Calculated properties

* KHoS2(0001) with a hexagonal boron nitride (0001) overlayer: r2SCAN+rVV10 with HSE06 band edges (remark: 4f levels left out) valence band lineup (BN measured from KHoS2) -4.79 eV, conduction band lineup (BN measured from KHoS2) -2.46 eV
* vertical WSeTe/MoSSe heterostructure of monolayers: r2SCAN+rVV10 with HSE06 band edges conduction band lineup (WSeTe measured from MoSSe) 0.421 eV